Q: What does r2SCAN with HSE06 band edges give for an yttrium vacancy in double perovskite Ba2YSbO6 (remark: further charges may be stable)?
A: The unpaired electrons (charge +3) is 0.00, the unpaired electrons (charge +2) is 1, the unpaired electrons (charge +1) is 2, the unpaired electrons (charge -2) is 1 and the unpaired electrons (charge -3) is 0.00.

Task: estimate the r2SCAN with HSE06 band edges result for O vacancy in AlGeO3 (P-31m).
Answer: unpaired electrons (charge +2) 0.00, unpaired electrons (charge +1) 1 and unpaired electrons (charge 0) 0.00

Task: estimate the r2SCAN with HSE06 band edges result for a bismuth vacancy in orthorhombic Bi2 O9 W2 (Pbcn) (remark: further charges may be stable).
Answer: unpaired electrons (charge +2) 1, unpaired electrons (charge +1) 2 and unpaired electrons (charge -3) 0.00

Task: estimate the r2SCAN+rVV10 with HSE06 band edges result for the hydrogen interstitial in orthorhombic Cs2 Te3 (Cmc21).
Answer: unpaired electrons (charge +1) 0.00, unpaired electrons (charge 0) 1 and unpaired electrons (charge -1) 0.00

Q: What does r2SCAN+rVV10 with HSE06 band edges give for S on Mo's site in WMoS4 (Cmm2)?
A: The unpaired electrons (charge 0) is 0.00, the unpaired electrons (charge -1) is 1 and the unpaired electrons (charge -2) is 0.00.

Task: estimate the r2SCAN+rVV10 with HSE06 band edges result for tin substituting for indium in orthorhombic Ba1 In2 Se4 (Fddd) (32h site at (0.12, 0.26, 0.75)).
Answer: unpaired electrons (charge +1) 0.00, unpaired electrons (charge 0) 1 and unpaired electrons (charge -1) 0.00

Task: estimate the r2SCAN with HSE06 band edges result for antimony substituting for silicon in sinoite (disilicon dinitride oxide) (remark: further charges may be stable).
Answer: unpaired electrons (charge +1) 0.00, unpaired electrons (charge 0) 1, unpaired electrons (charge -1) 0.00 and unpaired electrons (charge -3) 0.00

Q: What does r2SCAN+rVV10 with HSE06 band edges give for nitrogen substituting for sulfur in orthorhombic strontium trisulfide (Aea2) (8b site (0.14, 0.17, 0.64)) (remark: further charges may be stable)?
A: The unpaired electrons (charge 0) is 1 and the unpaired electrons (charge -1) is 0.00.